Computed values

[PBEsol ΔSCF on r2SCAN+rVV10 geometries] F-terminated amorphous Al2O3 (7.2 F nm⁻²), surface F atom (bonded to Al; accepting an H bond from O; 0.4 Å above the adsorbate-free surface's top heavy atom) beside intact adsorbed H2O, adsorbate coverage of 0.90 per nm² (remark: its lab check passed, but had no case like this; one small patch, and a learned potential made the glass; the surface is metastable, as it has a lower form; a bond of the surface opens): BE(F 1s) relative to E_vac of the surface prior to adsorption (single-line experimental calibration) = 691.61 eV
[PBEsol ΔSCF on r2SCAN+rVV10 geometries] dried a-SiO2 with strained, exposed Si atoms and 1.4 free OH groups per nm², F atom (in C4F6; bonded to C; F-C 1.36 Å; one of 4 alike) of reacted hexafluorobutadiene (inserted into a surface Si-O bond), adsorbate coverage of 0.69 per nm² (remark: its lab check passed, but had no case like this; one small patch, and a learned potential made the glass; the surface is metastable, as it has a lower form; other products may be lower): BE(F 1s) relative to E_vac of the surface prior to adsorption (single-line experimental calibration) = 693.09 eV